Calculated properties

We ran DFT (r2SCAN) on B20 AlPt(110) surface in P213 and found that its WF is 4.65 eV.
When an interstitial copper atom (Cu_i) in Pt3Ni7 in Pmm2 is calculated with DFT (r2SCAN), the Δμ_tot of the cell upon incorporation of a single Cu atom is 0.57 μB.
We ran hybrid DFT (HSE06) on a neutral missing oxygen atom (VO) in lanthanum yttriate in Ibca (O-rich) and found that its formation energy is 6.54 eV.
We ran DFT (r2SCAN) on SnRhK(001) surface in P4/nmm and found that its surface formation energy is 0.10 J/m2.
When the (10-10) surface of Nb5CuSn3 in P63/mcm is calculated with DFT (r2SCAN), the H2O adsorption energy ΔE_ads in the molecular state from r2SCAN is -0.74 eV.
We ran DFT (r2SCAN) on AlNi3O6 in P21/m and found that its compression modulus is 144 GPa.
We ran DFT (r2SCAN) on GaSe2 in Fdd2 and found that its shear modulus of elasticity is 23 GPa and its E is 58 GPa.
When PdMnTe4 in C2/m is calculated with DFT (r2SCAN), the minimum site-exchange energy of two unlike atoms is 0.01 eV.